{"compound": "Si0.5Ge0.5(100), with OH on each dimer's Si and H on its Ge, on alternate sides of the row", "system": "reaction O-H* + Hf(NMe2)4 → O-Hf(NMe2)3* + HNMe2 (first ligand exchange), 1.22 nm² cell", "method": "rev-vdW-DF2//r2SCAN+rVV10", "remark": "r2SCAN+rVV10 missed its lab check on barriers; no saddle was found; one random arrangement of the alloy", "effective energy barrier including the desorption step (largest climb from any state to any later state) [eV]": 0.81}
{"compound": "N penetration into Rh(111)", "system": "1.8 N nm⁻², initial state: lowest-energy site ≤ 2.15 Å deep, final state: lowest-energy site 2.15–4.3 Å deep", "method": "BEEF-vdW on rescaled rev-vdW-DF2 geometries", "zero-point-exclusive overall barrier height [eV]": 2.40}